Simulation summary

Mn2W2O9 (C2/c, monoclinic) / r2SCAN / shear modulus μ 60 GPa / E 146 GPa